Calculated properties

formula, space group, functional, elastic Debye temperature θD [K]
Sc3InTi2Zn2N2, "Fmmm, orthorhombic", PET-OMat-S (machine-learned potential), 455.7